{"formula": "SnPb3Se4", "sg": "Pm-3m", "xc": "PBE", "volume per atom [Å3/atom]": 29.4}
{"formula": "H2CdO2", "sg": "P-3m1", "case": "neutral Cd vacancy, under -1.6% of biaxial strain in the (0001) plane (on the ordered crystal's own axes), 45-atom cell, from the pure elements", "xc": "PBE+D3(BJ)", "energy of formation [eV]": 4.38}
{"formula": "antifluorite K2PtCl6", "sg": "Fm-3m", "xc": "HSE06@PBE", "calculated widest gap in the density of states around EF [eV]": 3.194, "calculated highest occupied to lowest unoccupied eigenvalue gap [eV]": 3.194}
{"formula": "MgZn2O3", "sg": "P3m1", "xc": "r2SCAN+D3(BJ)", "volume per atom [Å3/atom]": 11.7}
{"formula": "Cs2WCl6", "case": "(110) film, about 7 Å thick, with I for the outermost Cl", "xc": "HSE06", "electron affinity χ [eV]": 4.49}
{"formula": "InGaSb2", "sg": "C222", "xc": "LDA", "remark": "doubtful: it includes the strain energy of another functional's geometry", "E_form [eV/atom]": 0.01}
{"formula": "WMo4 (010)", "sg": "Fmmm", "case": "slab thickness = 6.7 Å", "xc": "PBEsol", "average nearest-neighbor distance [Å]": 2.653, "extent of the slab's atomic coordinates along the surface normal [Å]": 4.297, "shortest interatomic distance [Å]": 2.647}
{"formula": "MgCd5S3Se3", "sg": "Pm", "case": "neutral S vacancy (site 3 of 3), 24-atom cell, from the pure elements", "xc": "PBEsol", "energy of formation [eV]": 2.75}
{"formula": "SrCaScVO6", "sg": "I-4", "xc": "CHGNet 0.3.0 (machine-learned potential)", "remark": "doubtful: the cell and its end members may not have kept one structure", "alloy formation enthalpy from the I4/m parent compounds Sr2ScVO6 and Ca2ScVO6 [meV per atom]": 3.353}
{"formula": "YAlScGaN4", "sg": "Cm", "xc": "PBEsol", "E_form [eV/atom]": -1.20}
{"formula": "Ge2SiC", "sg": "P-4m2", "case": "Ge_Si^×, supercell of 32 atoms", "xc": "AM05", "DOS within ~0.4 eV of EF [states/eV per atom]": 0.086}
{"formula": "Sr2HfZrO6", "sg": "P4/mmm", "xc": "PBEsol", "GH [GPa]": 99.96, "Hill-averaged Young's modulus [GPa]": 250.9, "elastic stiffness c11 [GPa]": 297.1, "elastic stiffness c12 [GPa]": 138.7, "elastic stiffness c13 [GPa]": 75.89, "elastic stiffness c33 [GPa]": 359.4}
{"formula": "rock-salt ScN (001)", "case": "slab thickness = 9.0 Å", "xc": "r2SCAN", "remark": "doubtful: it includes the strain energy of another functional's geometry", "surface energy σ [J/m^2]": 1.33}
{"formula": "K2Pt4Se3S3", "sg": "Cm", "case": "neutral Se vacancy (site 1 of 2), 24-atom cell", "xc": "PBE", "average outward relaxation of the first-neighbor shell around the defect [Å]": -0.108, "largest displacement magnitude among host-lattice atoms [Å]": 0.378}
{"formula": "NaBi3", "sg": "P63/mmc", "case": "neutral Bi vacancy, 24-atom cell, Bi-rich", "xc": "PET-OMat-S (machine-learned potential)", "remark": "doubtful: it relaxed to a cell whose proportions differ from the given one's by over 8%", "energy of formation [eV]": 0.12}
{"formula": "PtCu3", "sg": "Pm-3m", "xc": "LDA", "DOS within ~0.4 eV of EF [states/eV per atom]": 0.426}
{"formula": "Ga2AlPSb2 (11-20)", "sg": "P3m1", "case": "slab thickness = 6.3 Å", "xc": "PBE", "valence band maximum below the vacuum level [eV]": 4.82}
{"formula": "C15 CaAl2", "sg": "Fd-3m", "case": "Si_Al, 1 of 16 replaced", "xc": "PBEsol", "DOS within ~0.4 eV of EF [states/eV per atom]": 0.483}
{"formula": "beta-NaFeO2-type ZnGeN2 (100)", "case": "slab thickness = 13.6 Å", "xc": "PET-MAD-S 1.6+D3(BJ) (machine-learned potential)", "surface energy σ [J/m^2]": 2.08}
{"formula": "In2Bi", "sg": "P-6m2", "xc": "PBEsol", "lattice parameter along the a axis [Å]": 5.473, "length of lattice vector c [Å]": 3.214, "volumetric mass density [g/cm^3]": 8.734, "average nearest-neighbor distance [Å]": 3.178, "shortest interatomic distance [Å]": 3.160}
{"formula": "Hf2Zr2N3", "sg": "R3m", "case": "Bi_Hf (6-fold site), 1 of 8 replaced", "xc": "PET-OMAD-S (machine-learned potential)", "substitution energy E_sub [eV]": 6.50}
{"formula": "CrCS", "sg": "Pmn21", "case": "(100) surface, 5.8 Å film", "xc": "PBEsol", "remark": "doubtful", "average nearest-neighbor distance [Å]": 1.784, "extent of the slab's atomic coordinates along the surface normal [Å]": 5.014, "shortest interatomic distance [Å]": 1.691}
{"formula": "FePO3", "sg": "R3m", "case": "V_P^×, supercell size: 40 atoms, reference: pure elements", "xc": "LDA", "remark": "doubtful: it includes the strain energy of another functional's geometry", "energy of formation [eV]": 4.46}
{"formula": "AsPTe3", "sg": "C2/m", "xc": "r2SCAN+D3(BJ)", "volume per atom [Å3/atom]": 27.9}
{"formula": "CrN", "sg": "P-6m2", "case": "(11-20) surface, 7.9 Å film", "xc": "PBEsol", "remark": "doubtful", "vacuum work function [eV]": 4.60}
{"formula": "rock-salt TiC", "sg": "Fm-3m", "case": "(110) surface, 15.3 Å film", "xc": "vdW-DF", "remark": "doubtful: it includes the strain energy of another functional's geometry", "surface energy σ [J/m^2]": 3.60, "experiment": "TiC (Fm-3m): mean surface energy 1.19 J/m² (polycrystal)"}
{"formula": "Mg2Zn2H5F3", "sg": "Cm", "xc": "PET-MAD-S 1.6 (machine-learned potential)", "B0 [GPa]": 73}
{"formula": "NiCuZn2 (110)", "sg": "Pmmm", "case": "slab thickness = 10.4 Å", "xc": "PBEsol", "surface energy σ [J/m^2]": 1.49}
{"formula": "hexagonal GaTe", "sg": "P63/mmc", "case": "sheet, 4 layers", "xc": "PBE+D3(BJ)", "electron affinity χ [eV]": 4.22}
{"formula": "PbCdSeTe (11-20)", "sg": "R3m", "case": "slab thickness = 6.5 Å", "xc": "HSE06@PBE", "calculated energy gap [eV]": 2.23}
{"formula": "Ti2N2O", "sg": "Cmc21", "case": "(010) surface, 12.1 Å film", "xc": "PW91", "electron affinity χ [eV]": 2.39}
{"formula": "CdZn2O3", "sg": "Cmc2_1", "case": "Cd_i^×, supercell size: 24 atoms, reference: pure elements", "xc": "PBEsol", "energy of formation [eV]": 3.18}